Calculated properties

crystal, symmetry, case, functional, remark, result, observed
TiCrRe₂, Fm3̄m, "wavelength: 633, thickness: 10", "PBE, from the optical spectrum", -, "ωp,intra 3.91 eV", -
LTB, I4₁cd, -, r²SCAN+rVV10, -, computed E_gap 6.7 eV, optical gap 7.3 eV (absorption edge)
NaVO₃·H₂O, P1, -, r²SCAN+rVV10, -, density 2.89 g/cc; E_coh per atom 4.63 eV atom⁻¹, -
Ca₂AuAs, Fm3̄m, -, DFT (r2SCAN), -, density 6.21 g/cc; E_hull (compound itself excluded from the hull) 55 meV atom⁻¹; E_coh per atom 3.71 eV atom⁻¹, -
LiAlF4, C2/m, -, DFT (r2SCAN), without LO-TO splitting, highest Γ-point phonon frequency 784 cm^-1, -
Nb₂OS₅, P1̄, -, r²SCAN+rVV10, -, formation energy from the elements -1.1 eV atom⁻¹, -
B2 zirconium mononitride, -, -, DFT (r2SCAN), -, maximum local magnetic moment 0.14 Bohr magnetons; net magnetization 0.13 T; absolute value of the spin polarization at EF 19 %; FM stabilisation energy against the most favourable competing order 5 meV per magnetic atom, -
A15 triniobium tin, Pm3̄n, -, DFT (r2SCAN), the magnetic order is undecided, FM stabilisation energy against the most favourable competing order 0.0 meV per magnetic atom, -
KAuS, Cmcm, "temperature: 300, carriers: holes, doping: 19", AMSET in r²SCAN with spin-orbit coupling, -, "μh (AMSET, 300 K) 4 cm² V⁻¹ s⁻¹; S (AMSET, p = 10¹⁹ cm⁻³, T = 300 K) 344 μV K⁻¹; AMSET power factor S²σ at optimal hole doping at 300 K 4.3 μW/(cm K²)", -
cubic perovskite CaNiH₃, -, -, DFT (r2SCAN), -, smallest principal plasma frequency 5.26 eV; highest Drude plasma frequency along any direction 5.26 eV; root-mean-square band velocity at EF 7.45 10⁵ m/s; resistivity × mean free path (ρλ) 13.3 10⁻¹⁶ Ω m²; product of bulk resistivity and mean free path along the most favourable axis 13.3 10⁻¹⁶ Ω m²; (ρλ)_max (worst axis) 13.3 10⁻¹⁶ Ω m², -
Li₁₇Sr₆Si₆, Fm3̄m, -, DFT (r2SCAN), -, formation energy from the elements -0.3 eV atom⁻¹, -
Li₂MgGe, Fm3̄m, -, DFT (r2SCAN), -, formation energy from the elements -0.3 eV atom⁻¹, -